First-principles data

transition-state theory on r²SCAN+rVV10 run on amorphous Si3N4 with 4.3 NH2 and 4.3 NH per nm², carrying the product of N-H* + RuCp2 → N-Ru(C5H5)* + CpH, reaction Ru(C5H5)* + H2 → RuH* + CpH, 1.16 nm² periodic slab, gas held at 10 Pa (remark: not checked against measurements; from a constrained structure, not a true saddle; its edge-sharing tetrahedra may be unusually reactive; one patch of a glass that a learned potential made; the reference surface relaxed to a lower form; the slab has a lower form; the surface rearranged as it relaxed; with estimated vibrations) finished: log10 of the forward prefactor in s⁻¹ at 250 °C, with the adsorbed state as the initial state = 12.1, log10 of the forward rate constant from the adsorbed state (s⁻¹) at 250 °C = 6.1
transition-state theory on r²SCAN+rVV10 run on pristine Si(100) with tilted dimers in a p(2×2) arrangement, reaction PH2(tBu) → PH2* + tBu* (PH2(tBu) = (tert-butyl)phosphine), 1.18 nm² periodic slab, gas held at 10 Pa (remark: this method missed its lab check on sticking probabilities; a higher saddle may lie on the way; a lower path may exist; with estimated vibrations) finished: log10 of the forward prefactor in s⁻¹ at 250 °C, with the adsorbed state as the initial state = 12.9, log10 of the forward rate constant from the adsorbed state (s⁻¹) at 250 °C = -1.8
transition-state theory on r²SCAN+rVV10 run on bare Cu(111), reaction [C6H6N]* + RuCp2 → C5H5* + [C6H6N]Ru(C5H5) (RuCp2 = bis(cyclopentadienyl)ruthenium) at a full inhibitor layer of aniline (bound by aniline → C6H6N* + ½ H2; 5.4 per nm²), 1.48 nm² cell, gas at 10 Pa (remark: not checked against measurements; a higher saddle may lie on the way; a surface atom is drawn up, over an unknown barrier; an inhibitor lifts off the surface, over an unknown barrier; from a constrained structure, not a true saddle; includes a rearrangement of the surface; the products lie above the transition state; the top may be a constrained point on the way into the layer; with estimated vibrations) finished: log10 of the forward prefactor in s⁻¹ at 250 °C, with the adsorbed state as the initial state = 12.7, log10 of the forward rate constant from the adsorbed state (s⁻¹) at 250 °C = -23.1
transition-state theory on r²SCAN+rVV10 run on pristine W(110), reaction BuNH2 → C4H10N* + H* (by N-H scission; BuNH2 = butylamine), 1.13 nm² periodic slab, gas held at 10 Pa (remark: this method missed its lab check on sticking probabilities; with estimated vibrations) finished: log10 of the forward prefactor in s⁻¹ at 250 °C, with the adsorbed state as the initial state = 12.3, log10 of the forward rate constant from the adsorbed state (s⁻¹) at 250 °C = 4.6
transition-state theory on r²SCAN+rVV10 run on non-crystalline SiO2 with 4.1 surface OH groups per square nanometer, reaction [C11H19O2]* + Ru(tmm)(CO)3 → [C11H19O2]Ru(tmm)(CO)2* + CO (Ru(tmm)(CO)3 = tricarbonyl(trimethylenemethane)ruthenium) at a full inhibitor layer of 2,2,6,6-tetramethyl-3,5-heptanedione (enol) (bound by Hthd + OH* → C11H19O2* + H2O; 1.4 per nm²), 1.45 nm² periodic slab, gas held at 10 Pa (remark: not checked against measurements; an unconfirmed saddle; one patch of a glass that a learned potential made; the reference layer relaxed to a lower form; the slab has a lower form; with estimated vibrations) finished: log10 of the forward prefactor in s⁻¹ at 250 °C, with the adsorbed state as the initial state = 11.9, log10 of the forward rate constant from the adsorbed state (s⁻¹) at 250 °C = -11.5
transition-state theory on r²SCAN+rVV10 run on bare Ru(0001), reaction Ru(chd)(CO)3 → C9H7O3Ru* + H* (by C-H scission; Ru(chd)(CO)3 = tricarbonyl(1,3-cyclohexadiene)ruthenium) at a full inhibitor layer of pyridine (bound by pyridine → pyridine*; 2.5 per nm²), 1.57 nm² cell, gas at 10 Pa (remark: not checked against measurements; the inhibitors move aside, over an unknown barrier; with estimated vibrations) finished: log10 of the forward prefactor in s⁻¹ at 250 °C, with the adsorbed state as the initial state = 10.2, log10 of the forward rate constant from the adsorbed state (s⁻¹) at 250 °C = -4.6
transition-state theory on r²SCAN+rVV10 run on pristine Pt(111), reaction Ru(tmm)(CO)3 → C7H5O3Ru* + H* (by C-H scission; Ru(tmm)(CO)3 = tricarbonyl(trimethylenemethane)ruthenium) at a full inhibitor layer of ethanol (bound by EtOH → C2H5O* + ½ H2; 4.2 per nm²), 1.67 nm² periodic slab, gas held at 10 Pa (remark: not checked against measurements; the reference layer relaxed to a lower form; with estimated vibrations) finished: log10 of the forward prefactor in s⁻¹ at 250 °C, with the adsorbed state as the initial state = 11.8, log10 of the forward rate constant from the adsorbed state (s⁻¹) at 250 °C = -4.7
transition-state theory on r²SCAN+rVV10 run on non-crystalline HfO2 with 6.7 surface OH groups per square nanometer, reaction O-[C6H11]* + HfCp(NMe2)3 → O-Hf(C5H5)(NMe2)2* + [C6H11]NMe2 (HfCp(NMe2)3 = (cyclopentadienyl)tris(dimethylamido)hafnium) at a full inhibitor layer of 3-hexyne (bound by hexyne + H* → C6H11*; 2.5 per nm²), less one molecule per cell,, 1.19 nm² periodic slab, gas held at 10 Pa (remark: not checked against measurements; an unconfirmed saddle; one patch of a glass that a learned potential made; with estimated vibrations) finished: log10 of the forward prefactor in s⁻¹ at 250 °C, with the adsorbed state as the initial state = 11.4, log10 of the forward rate constant from the adsorbed state (s⁻¹) at 250 °C = -3.2
transition-state theory on r²SCAN+rVV10 run on amorphous InGaZnO4 with 6.9 OH per nm², reaction O-H* + Ru(tmm)(CO)3 → O-Ru(CO)3(tmm·H)* (Ru(tmm)(CO)3 = tricarbonyl(trimethylenemethane)ruthenium) at a full inhibitor layer of butanethiol (bound by BuSH + OH* → C4H9S* + H2O; 5.2 per nm²), less one molecule per cell,, 1.16 nm² cell, gas at 10 Pa (remark: not checked against measurements; a higher saddle may lie on the way; from a constrained structure, not a true saddle; one patch of a glass that a learned potential made; the slab has a lower form; with estimated vibrations) finished: log10 of the forward prefactor in s⁻¹ at 250 °C, with the adsorbed state as the initial state = 12.9, log10 of the forward rate constant from the adsorbed state (s⁻¹) at 250 °C = -15.8
transition-state theory on r²SCAN+rVV10 run on non-crystalline Al2O3 with 7.2 surface OH groups per square nanometer, reaction MoCl5 → MoCl4* + Cl* at a full inhibitor layer of pivalic acid (bound by tBuCOOH + OH* → C5H9O2* + H2O; 3.6 per nm²), 1.11 nm² periodic slab, gas held at 10 Pa (remark: not checked against measurements; from a constrained structure, not a true saddle; one patch of a glass that a learned potential made; the slab has a lower form; with estimated vibrations) finished: log10 of the forward prefactor in s⁻¹ at 400 °C, with the adsorbed state as the initial state = 10.3, log10 of the forward rate constant from the adsorbed state (s⁻¹) at 400 °C = -15.9
transition-state theory on r²SCAN+rVV10 run on pristine (100) surface of TiN, reaction [C2H5O]* + Ru(dmbd)(CO)3 → [C2H5O]Ru(dmbd)(CO)2* + CO (Ru(dmbd)(CO)3 = tricarbonyl(2,3-dimethylbutadiene)ruthenium) at a full inhibitor layer of ethanol (bound by EtOH → C2H5O* + ½ H2; 6.7 per nm²), 1.78 nm² periodic slab, gas held at 10 Pa (remark: not checked against measurements; from a constrained structure, not a true saddle; with estimated vibrations) finished: log10 of the forward prefactor in s⁻¹ at 250 °C, with the adsorbed state as the initial state = 11.1, log10 of the forward rate constant from the adsorbed state (s⁻¹) at 250 °C = -39.5
transition-state theory on r²SCAN+rVV10 run on pristine Mo(110), reaction Ru(EtCp)2 → Ru(EtCp)* + EtCp* (Ru(EtCp)2 = bis(ethylcyclopentadienyl)ruthenium) at a full inhibitor layer of ethanol (bound by EtOH → C2H5O* + ½ H2; 5.9 per nm²), less one molecule per cell,, 1.54 nm² periodic slab, gas held at 10 Pa (remark: not checked against measurements; a spectator ligand has slipped on or left its metal; from a constrained structure, not a true saddle; the reference layer relaxed to a lower form; the top may be a constrained point on the way into the layer; with estimated vibrations) finished: log10 of the forward prefactor in s⁻¹ at 250 °C, with the adsorbed state as the initial state = 12.9, log10 of the forward rate constant from the adsorbed state (s⁻¹) at 250 °C = -7.6